Calculated properties

- Si₂ON₂ [Pnma, No. 62]: HSE06 theoretical least direct gap 6.46 eV
- CsTlF₂ [R3̄m, No. 166]: r2SCAN+rVV10 net moment 0.00 μB per atom
- MgGa2S4 [I-4]: r2SCAN net moment 0.00 μB per atom
- Na₅Li₃Ti₂S₈ [C2/c, No. 15]: r2SCANh volume 20.6 Å³ per atom
- Ta₂Ni₂BP [Pmc2₁, No. 26]: PBE volume 12.1 Å³ per atom
- Rb4I3Br [R-3m]: r2SCAN+rVV10 volume 46.4 Å³ per atom
- Be2MoI2Cl5 [Pc]: r2SCAN+U largest atomic moment 2.16 μB, magnetisation 0.00 T, lead of parallel spins over the best other order -104 meV per magnetic atom
- Ba₂SrTeO₆ [R3̄, No. 148]: TASK theoretical excess of the least direct gap over the band gap in TASK 0.10 eV
- Na₂SiO₃ [C2/m, No. 12]: HSE06 theoretical least direct gap 6.70 eV
- CdPtF₆ [R3̄, No. 148]: r2SCAN+rVV10 density 6.59 g/cm³, energy above competing phases -78 meV/atom, cohesive energy 3.53 eV/atom [lab value: density = 6.28 g/cm³ (LiSbF6 type, powder)]
- MgPdF₆ [P1̄, No. 2]: r2SCAN+rVV10 shear modulus 21 GPa, Young's modulus 52 GPa
- V₅NiGa₂ [P4̄m2, No. 115]: r2SCAN volume 13.0 Å³ per atom
- Na5Au12 [I-4m2]: r2SCAN net moment 0.00 μB per atom
- BaFe₂TeSe₂ [Pm, No. 6]: r2SCAN linear response Curie-Weiss temperature by linear response 391 K
- MnFeRh₂Te₂ [P4̄m2, No. 115]: r2SCAN largest atomic moment 4.21 μB, magnetisation 0.91 T, size of the spin polarisation at Fermi level 100 %, lead of parallel spins over the best other order 28.1 meV per magnetic atom
- ZrNi₄Zn [F4̄3m, No. 216]: r2SCAN net moment 0.00 μB per atom
- KAgIn₂Te₄ [I4̄, No. 82]: r2SCAN+rVV10 volume 35.3 Å³ per atom
- TiSnS3 [P21/m]: r2SCAN+rVV10 density 3.66 g/cm³, energy above competing phases 55 meV/atom, cohesive energy 4.59 eV/atom
- Na₅Nb₂Se₈I₅ [P1, No. 1]: HSE06 theoretical least direct gap 1.72 eV
- BeCO3 [Pmmn]: a learned potential, on a structure that the potential relaxed and DFT didn't volume by a learned potential, on a structure that it relaxed and DFT didn't 9.28 Å³ per atom, formation energy by a learned potential, on a structure that it relaxed and DFT didn't -2.032 eV per atom, energy above rivals by a learned potential, on a structure that it relaxed and DFT didn't 146 meV per atom [lab value: BeCO3 (phase not stated): formation enthalpy = -245 kcal/mol (298.15 K)]
- BaPb₂F₆ [P3̄m1, No. 164]: r2SCAN bulk modulus 71 GPa
- ZrBe₂ [Fd3̄m, No. 227]: r2SCAN largest atomic moment 0.57 μB, magnetisation 0.31 T, size of the spin polarisation at Fermi level 7 %, lead of parallel spins over the best other order 15.2 meV per magnetic atom
- Ti₂Rh [I4/mmm, No. 139]: r2SCAN density 7.23 g/cm³, cohesive energy 5.60 eV/atom, states at Fermi level 0.40 per eV per atom [lab value: Ti2Rh (phase not stated): density = 6.76 g/cm³]
- Sr₃Mn₄O₉ [P6̄m2, No. 187]: r2SCAN+U energy of formation -2.42 eV per atom
- Ag₂SrSnSe₄ [I222, No. 23]: HSE06 energy of formation -0.80 eV per atom
- SrH₂ [P6₃/mmc, No. 194]: r2SCAN density 3.58 g/cm³, energy above competing phases 45 meV/atom, cohesive energy 2.77 eV/atom [lab value: SrH2 (Pnma): cohesive energy = 2.69 eV per atom; SrH2 (orthorhombic, Pnma): density = 3.269 g/cm³]
- LaTe₃ [Cmcm, No. 63]: r2SCAN+rVV10 shear modulus 24 GPa, Young's modulus 60 GPa
- Ba₃Tb₂O₅Cl₂ [I4/mmm, No. 139]: r2SCAN energy of formation -3.32 eV per atom
- TlAuCl₂ [I4/mcm, No. 140]: r2SCAN theoretical band gap 1.77 eV
- Mn2FeO6 [P1]: r2SCAN+U energy of formation -1.62 eV per atom
- LuTiVB₆ [P6̄m2, No. 187]: r2SCAN volume 9.0 Å³ per atom
- Cs₂AgAu [R3̄m, No. 166]: PBE net moment 0.00 μB per atom